Simulation summary

Task: estimate the r²SCAN ΔSCF on r²SCAN+rVV10 geometries result for a surface O atom (bonded to 2 Hf, and to Si of the adsorbate; 0.1 Å below the adsorbate-free surface's top heavy atom) beside intact adsorbed SiCl4 on hydroxylated (001) face of monoclinic-phase HfO2 bearing 7.6 bridging OH groups per square nanometer (surface coverage 0.95 nm⁻²) (remark: its lab check passed, but had no case like this).
Answer: core-level O 1s binding energy (from the vacuum level of the adsorbate-free surface, calibrated to one measured line) 536.53 eV, core-level O 1s binding-energy shift (relative to the substrate's own line) 1.23 eV, initial-state part of the O 1s shift (relative to the substrate's own line) 0.71 eV and final-state (screening) part of the O 1s shift (relative to the substrate's own line) 0.52 eV

Q: What does r²SCAN ΔSCF on r²SCAN+rVV10 geometries give for a surface O atom (bonded to H and Si, and to Al of the adsorbate; level with the adsorbate-free surface's top heavy atom) beside intact adsorbed Al(OEt)3 on silanol-terminated SiO2 (α-cristobalite, (101) face) with 4.9 single ≡Si–OH sites per nm² (surface coverage 0.61 nm⁻²) (remark: its lab check passed, but had no case like this)?
A: The core-level O 1s binding energy (from the vacuum level of the adsorbate-free surface, calibrated to one measured line) is 539.93 eV, the core-level O 1s binding-energy shift (relative to the substrate's own line) is 1.95 eV, the initial-state part of the O 1s shift (relative to the substrate's own line) is 1.68 eV and the final-state (screening) part of the O 1s shift (relative to the substrate's own line) is 0.27 eV.

Task: estimate the HSE06 ΔSCF on r²SCAN+rVV10 geometries result for an O atom (bonded to Mo; accepting an H bond from O; one of 2 alike) of intact adsorbed MoO2Cl2 on Ge(100)-(2×1), with one OH and one H on each dimer, and every OH on the same side of the row (coverage 0.78 per nm²) (remark: its lab check passed, but had no case like this; less sure, as electrons probably drifted into a level that the hole pulls down).
Answer: core-level O 1s binding energy (from the vacuum level of the adsorbate-free surface, calibrated to one measured line) 535.88 eV

Task: estimate the PBEsol ΔSCF on r²SCAN+rVV10 geometries result for a surface O atom (bonded to H and Ti, and to Hf of the adsorbate; 0.5 Å above the adsorbate-free surface's top heavy atom) beside intact adsorbed HfI4 on hydroxylated anatase TiO2(001) at a terminal OH coverage of 4.7 nm⁻² (surface coverage 0.78 nm⁻²) (remark: its lab check passed, but had no case like this; the real surface's full reconstruction is left out).
Answer: core-level O 1s binding energy (from the vacuum level of the adsorbate-free surface, calibrated to one measured line) 537.47 eV and core-level O 1s binding-energy shift (relative to the substrate's own line) 1.78 eV

Task: estimate the HSE06 ΔSCF on r²SCAN+rVV10 geometries result for a surface O atom (bonded to H and Al, and to Zn of the adsorbate; 0.5 Å below the adsorbate-free surface's top heavy atom) beside the adsorbed product of the step O-H* + ZnEt2 → O-ZnEt* + C2H6 on amorphous Al2O3 bearing 7.2 OH groups per square nanometer (surface coverage 0.90 nm⁻²) (remark: its lab check passed, but had no case like this; one small patch, and a learned potential made the glass; the surface is metastable, as it has a lower form; the product may have lower forms).
Answer: core-level O 1s binding energy (from the vacuum level of the adsorbate-free surface, calibrated to one measured line) 537.64 eV and core-level O 1s binding-energy shift (relative to the substrate's own line) 1.65 eV

Q: What does PBEsol ΔSCF on r²SCAN+rVV10 geometries give for a surface O atom (bonded to Ga, and to Si of the adsorbate; 0.5 Å above the adsorbate-free surface's top heavy atom) beside reacted SiH2I2 (split into SiH2 (on O) and 2 × I (on Ga)) on clean (010) surface of β-Ga2O3 (surface coverage 0.73 nm⁻²) (remark: its lab check passed, but had no case like this; the surface is metastable, as it has a lower form; other products may be lower)?
A: The core-level O 1s binding energy (from the vacuum level of the adsorbate-free surface, calibrated to one measured line) is 537.33 eV and the core-level O 1s binding-energy shift (relative to the substrate's own line) is 0.91 eV.

Q: What does RPBE ΔSCF on r²SCAN+rVV10 geometries give for an O atom (bonded to H and P; one of 2 alike) of intact adsorbed BuPO3H2 on uncovered (111) face of copper (surface coverage 0.67 nm⁻²) (remark: its lab check passed, but had no case like this)?
A: The core-level O 1s binding energy (from the Fermi level, calibrated to one measured line) is 532.96 eV.

Q: What does r²SCAN ΔSCF on r²SCAN+rVV10 geometries give for a surface O atom (bonded to Zn and 2 Ga, and to Zr of the adsorbate; 0.5 Å below the adsorbate-free surface's top heavy atom) beside the adsorbed product of the step O-H* + O-Zr(C5H5)(NMe2)2* → (O)2Zr(C5H5)(NMe2)* + HNMe2 (earlier: ZrCp(NMe2)3 binds at O-H and loses NMe2 as HNMe2) on amorphous InGaZnO4 bearing 6.9 OH groups per square nanometer (surface coverage 0.86 nm⁻²) (remark: its lab check passed, but had no case like this; one small patch, and a learned potential made the glass; the surface is metastable, as it has a lower form; the product may have lower forms)?
A: The core-level O 1s binding energy (from the vacuum level of the adsorbate-free surface, calibrated to one measured line) is 535.57 eV, the core-level O 1s binding-energy shift (relative to the substrate's own line) is 1.02 eV, the initial-state part of the O 1s shift (relative to the substrate's own line) is 0.76 eV and the final-state (screening) part of the O 1s shift (relative to the substrate's own line) is 0.26 eV.